Experimentally, EuC2 (phase not stated) has a formation enthalpy of -15 kcal/mol, or -0.217 eV/atom (298 K). At the PET-OMat-S (machine-learned potential) level, EuC2 (No. 139) shows a formation energy per atom of -0.11 eV atom⁻¹.
At the DFT (r2SCAN) level, Ru6Zn4SiGe (No. 12) shows a formation energy per atom of -0.14 eV atom⁻¹.
At the hybrid DFT (HSE06) level, MgHg2Se3 (P63mc) (remark: doubtful: it includes the strain energy of another functional's geometry) shows a formation energy per atom of -0.67 eV atom⁻¹.
According to DFT (PBEsol), Ga3AsN2 (No. 36) has a formation energy per atom of -0.34 eV atom⁻¹.